Simulation summary

formula, symmetry, system, method, remark, result
hexagonal BaTiO3, P63/mmc, +2.25% shear strain between [0001] and [1-100], PET-OMAD-S (machine-learned potential), -, ΔE vs. the undeformed cell 1.355 meV/atom; tangential stress 1.483 GPa
YSc4InN6, Cm, +2% (100) biaxial strain, r2SCAN, doubtful, ΔE vs. the undeformed cell 10.28 meV/atom
InAgTe2, P-421m, +3% biaxial strain in the (100) plane, MACE-MPA-0 (machine-learned potential), -, ΔE vs. the undeformed cell 6.546 meV/atom; mean biaxial stress (tension positive) 1.133 GPa
CdZrNi2In, Cmmm, uniaxial [001] strain of -0.5%, MACE-MPA-0 (machine-learned potential), doubtful: it relaxed to a cell whose proportions differ from the given one's by over 8%, ΔE vs. the undeformed cell 0.061 meV/atom; uniaxial stress (tension positive) -0.231 GPa
In3Ga2AlN6, Cm, strained +1.2% in shear between [001] and [010], MACE-MPA-0 (machine-learned potential), -, ΔE vs. the undeformed cell 0.370 meV/atom; tangential stress 0.725 GPa
AgIn5S8, F-43m, +1% (001) biaxial strain, PW91, -, ΔE vs. the undeformed cell 0.639 meV/atom; mean biaxial stress (tension positive) 0.426 GPa
MnCoNi6, P4/mmm, uniaxial [001] strain of -1.5%, MEAM (force field), -, ΔE vs. the undeformed cell 1.083 meV/atom; uniaxial stress (tension positive) -2.078 GPa
CdAl2HfO6, P-3m1, "+3% biaxial strain in (0001), no Poisson relaxation", PBEsol, -, ΔE vs. the undeformed cell 21.26 meV/atom; mean biaxial stress (tension positive) 9.343 GPa
Pb2Ti4O9F2, C2/m, +2.25% shear strain between [010] and [100], PBEsol, -, ΔE vs. the undeformed cell 1.132 meV/atom; tangential stress 1.307 GPa
cubic LaAlO3, -, -2% (111) biaxial strain, PBE, -, ΔE vs. the undeformed cell 13.18 meV/atom; mean biaxial stress (tension positive) -9.591 GPa
Ag2CO3, P2_1/m, "uniaxial ε_[010] = -2.4%, ε⊥ = 0", r2SCAN, -, ΔE vs. the undeformed cell 4.375 meV/atom; uniaxial stress (tension positive) -4.195 GPa
Heusler TiFe2Sn, -, +1% (001) biaxial strain, CHGNet 0.3.0 (machine-learned potential), -, ΔE vs. the undeformed cell 0.590 meV/atom; mean biaxial stress (tension positive) 0.780 GPa
delta-AuSn, P63/mmc, -3% biaxial strain in the (11-20) plane, PET-MAD-S 1.6 (machine-learned potential), -, ΔE vs. the undeformed cell 12.98 meV/atom; mean biaxial stress (tension positive) -3.209 GPa
Zn5Ge, R32, +1.5% (0001) biaxial strain, PET-OMat-S (machine-learned potential), doubtful: it relaxed to a cell whose proportions differ from the given one's by over 8%, ΔE vs. the undeformed cell 0.806 meV/atom; mean biaxial stress (tension positive) 0.478 GPa
LiAuTaCl6, R3, uniaxial [1-100] strain of -2%, rev-vdW-DF2, -, ΔE vs. the undeformed cell 0.783 meV/atom; uniaxial stress (tension positive) -0.532 GPa
InGaPAs, R3m, +0.75% biaxial strain in the (0001) plane, MACE-MPA-0 (machine-learned potential), -, ΔE vs. the undeformed cell 1.190 meV/atom; mean biaxial stress (tension positive) 0.992 GPa